{"compound": "AlGaTe2", "space_group": "P-6m2", "method": "r2SCAN+rVV10", "remark": "without LO-TO splitting", "highest Γ-point phonon frequency [1/cm]": 438}